{"formula": "amorphous Si3N4 with 4.3×10¹⁴ cm⁻² NH2 and 4.3×10¹⁴ cm⁻² NH", "case": "reaction RuO4 → RuO4* (in which the surface's Si-N bond parts) at a full inhibitor layer of benzenethiol (bound by PhSH + NH2* → C6H5S* + NH3; 3.4 per nm²), supercell area of 1.16 nm²", "xc": "r²SCAN+rVV10", "remark": "not checked against measurements; from a constrained structure, not a true saddle; its edge-sharing tetrahedra may be unusually reactive; one patch of a glass that a learned potential made; the slab has a lower form", "transition-state energy (relative to the separated reactants) [eV]": 2.49, "activation barrier (from the adsorbed state) [eV]": 2.86, "shift of the transition-state energy by the inhibitor (inhibited less uninhibited surface, each at its best site) [eV]": 2.09}
{"formula": "a-SiO2 (4.1 OH/nm²)", "case": "reaction [CHO2]* + Hf(NMe2)4 → NMe2* + [CHO2]Hf(NMe2)3 (Hf(NMe2)4 = tetrakis(dimethylamido)hafnium) at a full inhibitor layer of HCOOH (bound by HCOOH + OH* → CHO2* + H2O; 4.1 per nm²), less one molecule per cell,, supercell area of 1.45 nm²", "xc": "r²SCAN+rVV10", "remark": "not checked against measurements; a higher saddle may lie on the way; one patch of a glass that a learned potential made; the slab has a lower form", "transition-state energy (relative to the separated reactants) [eV]": -0.25, "activation barrier (from the adsorbed state) [eV]": 0.86}
{"formula": "pristine TiN(100)", "case": "reaction Ru(EtCp)(dmpd) → Ru(EtCp)* + dmpd* (Ru(EtCp)(dmpd) = (2,4-dimethylpentadienyl)(ethylcyclopentadienyl)ruthenium) at a full inhibitor layer of acetic acid (bound by AcOH → C2H3O2* + ½ H2; 5.6 per nm²), less one molecule per cell,, supercell area of 1.78 nm²", "xc": "optB88-vdW//r²SCAN+rVV10", "remark": "not checked against measurements; from a constrained structure, not a true saddle", "transition-state energy (relative to the separated reactants) [eV]": 1.76, "activation barrier (from the adsorbed state) [eV]": 3.21, "shift of the transition-state energy by the inhibitor (inhibited less uninhibited surface, each at its best site) [eV]": 1.77}
{"formula": "pristine W(110)", "case": "reaction C4H9* + H2O → C4H10 + OH* at a full inhibitor layer of butanethiol (bound by BuSH → C4H9* + S* + ½ H2; 2.7 per nm²), supercell area of 1.48 nm²", "xc": "rev-vdW-DF2//r²SCAN+rVV10", "remark": "r2SCAN+rVV10 missed its lab check on layers' densities and losses", "transition-state energy (relative to the separated reactants) [eV]": 0.39, "reaction energy (from the separated reactants to the adsorbed products) [eV]": -1.02, "reaction energy (from the separated reactants to the separated products) [eV]": -0.58, "reaction energy (from the separated reactants to the separated products, with the surface annealed) [eV]": -0.80, "desorption energy of the gaseous product [eV]": 0.45}
{"formula": "bare Ru(0001)", "case": "reaction RuCp2 → C10H9Ru* + H* (by C-H scission; RuCp2 = bis(cyclopentadienyl)ruthenium) at a full inhibitor layer of acetic acid (bound by AcOH → C2H3O2* + ½ H2; 7.6 per nm²), 1.57 nm² cell", "xc": "r²SCAN+rVV10", "remark": "not checked against measurements; from a constrained structure, not a true saddle; the inhibitors move aside, over an unknown barrier", "transition-state energy (relative to the separated reactants) [eV]": 5.96, "activation barrier (from the adsorbed state) [eV]": 6.34, "shift of the transition-state energy by the inhibitor (inhibited less uninhibited surface, each at its best site) [eV]": 8.04}
{"formula": "BPSG oxide with atomic ratios B/Si = 3/14 and P/Si = 2/14 (simulation cell Si28B6P4O75)", "case": "reaction P=O + H2O → P(OH)-OH of one molecule with one P=O bond, at one 1.45 Å bond picked as typical, with the attacked P bonded to O at 1.45, O at 1.57, O at 1.57 and O at 1.58 Å, and the double bond's O to P at 1.45 Å, the 1st of 2 such", "xc": "rev-vdW-DF2 on r²SCAN+rVV10 geometries", "remark": "barely checked against measurements; the glass is a bond-switching model; probably about 0.2 eV too low, to judge by coupled cluster on molecules", "transition-state energy (relative to the free gas and the empty glass) [eV]": 0.85}
{"formula": "monoclinic ZrO2(-111), hydroxylated (4.5 bridging OH per nm²)", "case": "reaction O-[C4H12NSi]* + Zr(NMe2)4 → O-Zr(NMe2)3* + [C4H12NSi]NMe2* (Zr(NMe2)4 = tetrakis(dimethylamido)zirconium) at a full inhibitor layer of bis(dimethylamino)dimethylsilane (bound by SiMe2(NMe2)2 + H* → SiC4H12N* + C2H7N; 2.3 per nm²), less one molecule per cell,, supercell area of 1.33 nm²", "xc": "HSE06-D3(BJ)//r²SCAN+rVV10", "remark": "not checked against measurements; an unconfirmed saddle", "transition-state energy (relative to the separated reactants) [eV]": 1.97, "activation barrier (from the adsorbed state) [eV]": 4.16}
{"formula": "amorphous HfO2 with 6.7 OH per nm²", "case": "reaction Hf(NEtMe)4 → HfC12H32N4(H)* (in which the surface's O-H bond parts, with what it took from the surface in brackets; Hf(NEtMe)4 = tetrakis(ethylmethylamido)hafnium) at a full inhibitor layer of acetic acid (bound by AcOH + OH* → C2H3O2* + H2O; 6.7 per nm²), less one molecule per cell,, 1.19 nm² cell", "xc": "optB88-vdW//r²SCAN+rVV10", "remark": "not checked against measurements; one patch of a glass that a learned potential made", "transition-state energy (relative to the separated reactants) [eV]": -0.28, "shift of the transition-state energy by the inhibitor (inhibited less uninhibited surface, each at its best site) [eV]": 1.45, "reaction energy (from the separated reactants to the adsorbed products) [eV]": -1.92}
{"formula": "a-Al2O3 (7.2 OH/nm²)", "case": "reaction O-H* + Mo(MeCp)(CO)2(NO) → O-Mo(CO)2(NO)* + MeCpH (Mo(MeCp)(CO)2(NO) = dicarbonyl(methylcyclopentadienyl)(nitrosyl)molybdenum) at a full inhibitor layer of (dimethylamino)trimethylsilane (bound by SiMe3(NMe2) + H* → SiC3H9* + C2H7N; 2.7 per nm²), supercell area of 1.11 nm²", "xc": "optB88-vdW//r²SCAN+rVV10", "remark": "not checked against measurements; from a constrained structure, not a true saddle; one patch of a glass that a learned potential made; the slab has a lower form", "transition-state energy (relative to the separated reactants) [eV]": 1.52, "activation barrier (from the adsorbed state) [eV]": 2.46, "shift of the transition-state energy by the inhibitor (inhibited less uninhibited surface, each at its best site) [eV]": 1.52}
{"formula": "pristine Cu(111)", "case": "reaction [C5H4N]* + HfI4 → I* + [C5H4N]HfI3* at a full inhibitor layer of pyridine (bound by pyridine → C5H4N* + ½ H2; 4.7 per nm²), supercell area of 1.48 nm²", "xc": "rev-vdW-DF2//r²SCAN+rVV10", "remark": "not checked against measurements; a higher saddle may lie on the way; from a constrained structure, not a true saddle", "transition-state energy (relative to the separated reactants) [eV]": 2.16, "activation barrier (from the adsorbed state) [eV]": 2.73}
{"formula": "Cu2O(100) with 5.6 bridging OH per nm² (a model of copper's native oxide)", "case": "reaction [C6H6N]* + Ru(EtCp)2 → EtCp* + [C6H6N]Ru(EtCp) (Ru(EtCp)2 = bis(ethylcyclopentadienyl)ruthenium) at a full inhibitor layer of aniline (bound by aniline + OH* → C6H6N* + H2O; 4.2 per nm²), less one molecule per cell,, 1.43 nm² cell", "xc": "HSE06-D3(BJ)//r²SCAN+rVV10", "remark": "not checked against measurements; a surface atom is drawn up, over an unknown barrier; from a constrained structure, not a true saddle", "transition-state energy (relative to the separated reactants) [eV]": 4.51, "activation barrier (from the adsorbed state) [eV]": 5.36}
{"formula": "amorphous Si44N62H26 (a model of SiN:H at 20 at.% H concentration)", "case": "reaction Si-H + CH3OH → Si-OCH3 + H2 of one molecule with one Si-H bond, lowest of all such bonds tested", "xc": "PBE0-D3(BJ) on r²SCAN+rVV10 geometries", "remark": "barely checked against measurements; the glass is a bond-switching model; probably about 0.2 eV too low, to judge by coupled cluster on molecules", "transition-state energy (relative to the free gas and the empty glass) [eV]": 0.72}
{"formula": "amorphous-phase Ta2O5", "case": "reaction Ta-O + H2 → Ta-H + H-O of one molecule with one Ta-O bond, on average for 3 bonds taken as representative", "xc": "r²SCAN+rVV10", "remark": "barely checked against measurements; a learned potential made the glass; probably about 0.2 eV too low, to judge by coupled cluster on molecules; the search is unsure in glasses with a metal; reducing the cations instead may be far more favourable; at some sites the attacked bond doesn't fully break; the search may have missed a lower form; at some sites a higher saddle may lie on the way", "transition-state energy (relative to the free gas and the empty glass) [eV]": 1.89}
{"formula": "bare Pt(111)", "case": "reaction MoO2Cl2 → MoO2Cl* + Cl* at a full inhibitor layer of acetylacetone (enol) (bound by Hacac → C5H7O2* + ½ H2; 2.4 per nm²), 1.67 nm² cell", "xc": "rev-vdW-DF2//r²SCAN+rVV10", "remark": "not checked against measurements; a higher saddle may lie on the way; an unconfirmed saddle; the inhibitors move aside, over an unknown barrier", "transition-state energy (relative to the separated reactants) [eV]": -0.14, "activation barrier (from the adsorbed state) [eV]": 0.47, "shift of the transition-state energy by the inhibitor (inhibited less uninhibited surface, each at its best site) [eV]": 0.96}
{"formula": "fluorosilicate glass (SiOF) with 7% F (modelled as Si36F8O68)", "case": "reaction Si-F + HBr → Si-Br + HF of one molecule with one Si-F bond, at one 1.57 Å bond picked as typical, with the attacked Si bonded to 1 F and 3 O, and the leaving F to 1 Si", "xc": "PBE0-D3(BJ) on r²SCAN+rVV10 geometries", "remark": "barely checked against measurements; the glass is a bond-switching model; probably about 0.2 eV too low, to judge by coupled cluster on molecules", "transition-state energy (relative to the free gas and the empty glass) [eV]": 1.71, "activation barrier (from the molecule's lowest state beside the bond) [eV]": 2.10}
{"formula": "bare TiSi2(001) in the C54 phase", "case": "reaction Hf(NMe2)4 → C8H23HfN4* + H* (by C-H scission; Hf(NMe2)4 = tetrakis(dimethylamido)hafnium) at a full inhibitor layer of aniline (bound by aniline → C6H6N* + H*; 4.5 per nm²), supercell area of 1.57 nm²", "xc": "optB88-vdW//r²SCAN+rVV10", "remark": "not checked against measurements; a higher saddle may lie on the way; the inhibitors move aside, over an unknown barrier; the slab has a lower form", "transition-state energy (relative to the separated reactants) [eV]": 2.04, "activation barrier (from the adsorbed state) [eV]": 2.88, "shift of the transition-state energy by the inhibitor (inhibited less uninhibited surface, each at its best site) [eV]": 4.34}
{"formula": "pristine Mo(110)", "case": "reaction Mo(MeCp)(CO)2(NO) → O* + C8H7MoNO2* (Mo(MeCp)(CO)2(NO) = dicarbonyl(methylcyclopentadienyl)(nitrosyl)molybdenum) at a full inhibitor layer of butanethiol (bound by BuSH → C4H9S* + ½ H2; 5.9 per nm²), supercell area of 1.54 nm²", "xc": "optB88-vdW//r²SCAN+rVV10", "remark": "not checked against measurements; the top may be a constrained point on the way into the layer", "transition-state energy (relative to the separated reactants) [eV]": 3.53, "shift of the transition-state energy by the inhibitor (inhibited less uninhibited surface, each at its best site) [eV]": 9.51}
{"formula": "amorphous Al2SiO5", "case": "reaction Al-O + H2O → Al-OH + H-O of one molecule with one Al-O bond, mean over 3 typical bonds", "xc": "PBE0-D3(BJ) on r²SCAN+rVV10 geometries", "remark": "barely checked against measurements; a learned potential made the glass; probably about 0.2 eV too low, to judge by coupled cluster on molecules; the search is unsure in glasses with a metal; at some sites the attacked bond doesn't fully break", "transition-state energy (relative to the free gas and the empty glass) [eV]": 1.73}
{"formula": "clean Si(001)-2×1", "case": "reaction AsH3(g) → AsH2* + H* (dissociative adsorption; AsH2 goes to the Si atom and H to the Sb atom) at the two atoms of one dimer (bare Si and bare Sb), 2.36 nm² cell", "xc": "rev-vdW-DF2//r²SCAN+rVV10", "remark": "r2SCAN+rVV10 missed its lab check on barriers; a barrierless path may exist; a lower path may exist", "transition-state energy (relative to the separated reactants) [eV]": 0.30, "reverse barrier [eV]": 0.97}
{"formula": "OH-terminated wz-CoO(0001), 5.7 bridge-bonded OH per nm², a model for cobalt's native oxide", "case": "reaction Ru(EtCp)2 → C14H17Ru* + H* (by C-H scission; Ru(EtCp)2 = bis(ethylcyclopentadienyl)ruthenium) at a full inhibitor layer of acetic acid (bound by AcOH + OH* → C2H3O2* + H2O; 5.7 per nm²), supercell area of 1.40 nm²", "xc": "r²SCAN+rVV10", "remark": "not checked against measurements; a higher saddle may lie on the way", "transition-state energy (relative to the separated reactants) [eV]": 1.93, "activation barrier (from the adsorbed state) [eV]": 2.58, "shift of the transition-state energy by the inhibitor (inhibited less uninhibited surface, each at its best site) [eV]": 1.83}
{"formula": "amorphous MoO3 with 4.1 OH/nm² (model of the native oxide on Mo)", "case": "reaction [C2H5O]* + Hf(NMe2)4 → NMe2* + [C2H5O]Hf(NMe2)3 (Hf(NMe2)4 = tetrakis(dimethylamido)hafnium) at a full inhibitor layer of ethanol (bound by EtOH + OH* → C2H5O* + H2O; 3.4 per nm²), less one molecule per cell,, supercell area of 1.46 nm²", "xc": "r²SCAN+rVV10", "remark": "not checked against measurements; a higher saddle may lie on the way; from a constrained structure, not a true saddle; one patch of a glass that a learned potential made", "transition-state energy (relative to the separated reactants) [eV]": -1.70}
{"formula": "amorphous SiOCN with 11 at.% H (Si40O40N18C10H14 model)", "case": "reaction Si-C + NH3 → Si-NH2 + H-C of one molecule with one Si-C bond, at one 1.98 Å bond picked for a low transition state and for a low product, with the attacked Si bonded to 2 O, 1 N and 1 C, and the leaving C to 2 H and 2 Si at angles of 97°, 109° and 140° to the bond", "xc": "rev-vdW-DF2 on r²SCAN+rVV10 geometries", "remark": "barely checked against measurements; the glass is a bond-switching model; probably about 0.2 eV too low, to judge by coupled cluster on molecules", "transition-state energy (relative to the free gas and the empty glass) [eV]": 0.50}
{"formula": "amorphous WO3 with 4.1 × 10¹⁴ OH/cm² (model of W native oxide)", "case": "reaction C2H3O2* + H2O → AcOH + OH* at a full inhibitor layer of acetic acid (bound by AcOH + OH* → C2H3O2* + H2O; 3.4 per nm²), supercell area of 1.46 nm²", "xc": "r²SCAN+rVV10", "remark": "this method missed its lab check on layers' densities and losses; a higher saddle may lie on the way; one patch of a glass that a learned potential made", "transition-state energy (relative to the separated reactants) [eV]": 0.86}
{"formula": "Si(111), with one H on each top Si atom", "case": "etch step (*Si)GeCl3 + H(g) → *Si• + GeHCl3(g) (H• breaking the last Ge-Si back bond, from the Ge side), 1.15 nm² cell", "xc": "rev-vdW-DF2//r²SCAN+rVV10", "remark": "r2SCAN+rVV10 missed its lab check on barriers; semilocal DFT tends to lower or remove radicals' barriers; the saddle covers only a later part of the step", "transition-state energy (relative to the separated reactants) [eV]": -0.46}